orthorhombic intermetallic TaW6 (space group Fmmm), biaxial ε∥ = -2%, (010) plane
functional: GFN1-xTB (tight binding)
volume per atom: 16.6 A^3/atom

tetragonal K3Cl2Br (space group I4/mmm), uniaxial strain ∥ [110]: +1%
functional: GGA-PBEsol
strain energy: 0.305 meV/atom
uniaxial normal stress (compression negative): 0.364 GPa

rhombohedral intermetallic Pd2Fe3 (space group R-3m)
functional: MACE-MPA-0 (machine-learned potential)
remark: without LO-TO splitting
top zone-centre optical mode: 218 cm⁻¹

rhombohedral bismuth antimonide (space group R3m), biaxial ε∥ = +3%, (11-20) plane
functional: PET-OMat-S (machine-learned potential)
strain energy: 12.53 meV/atom
average of the two in-plane principal stresses (tension taken as positive): 1.728 GPa

trigonal In3BN4 (space group P3m1)
functional: GFN1-xTB (tight binding)
volume per atom: 14.4 A^3/atom

MoTaSe4 (molybdenum tantalum selenide), nanosheet
functional: r2SCAN meta-GGA
density of states within about 0.2 eV of the Fermi energy: 0.522 states/eV per atom

PbCdSSe (space group R3m), +2% biaxial strain in the (11-20) plane
functional: GGA-PBEsol
volume per atom: 24.4 A^3/atom

rhombohedral ordered Sc0.6Al0.4N (space group R-3m)
functional: WC
effective mass of electrons: 0.32 m_0

monoclinic ordered Ge0.5Si2.5N4 (space group Pm), uniaxial strain ∥ [010]: +2%
functional: r2SCAN meta-GGA
longest N–X distance (X = first-shell neighbor): 1.832 Å
average transverse strain: -0.371 %

hexagonal Na2SO (space group P-6m2), pressurized to 5 GPa
functional: HSE06@PBE
calculated energy band gap: 2.32 eV

monoclinic In2GeHfO7 (space group Cm), biaxial ε∥ = -3%, (001) plane
functional: MACE-MPA-0 (machine-learned potential)
strain energy: 17.16 meV/atom
average of the two in-plane principal stresses (tension taken as positive): -6.311 GPa

Nb2CrN3 (space group P-6m2)
functional: GGA-PBEsol
volume per atom: 9.7 A^3/atom

tetragonal CaFCl (space group P4/nmm), biaxial ε∥ = +0.75%, (001) plane
functional: DFT-LDA
remark: without LO-TO splitting
top zone-centre optical mode: 353 cm⁻¹

Sn2S3Se (space group Cm), -1.5% biaxial strain in the (100) plane
functional: PBE+D3
volume per atom: 23.8 A^3/atom

hexagonal La2MoN2O2 (space group P-6m2), pressurized to 5 GPa
functional: GGA-PBEsol
remark: doubtful
magnetic moment per atom: 0.16 μB per atom

tetragonal BaLaCu2O6 (barium lanthanum copper oxide) (space group P4/mmm)
functional: AM05
remark: doubtful: it includes the strain energy of another functional's geometry
enthalpy of formation: -1.71 eV atom⁻¹